Simulation summary

RhCo(110) slab (space group I4<sub>1</sub>/amd), slab thickness = 9.0 Å
functional: PBEsol
DOS within ~0.2 eV of E<sub>F</sub>: 1.696 states/eV per atom
DOS spin polarization near E<sub>F</sub>: -11.14 %
maximum local spin moment: 1.950 μB

Ru<sub>2</sub>CoCuAl<sub>2</sub>(110) slab (space group P4/mmm), slab thickness = 8.2 Å
functional: vdW-DF2
DOS within ~0.2 eV of E<sub>F</sub>: 1.010 states/eV per atom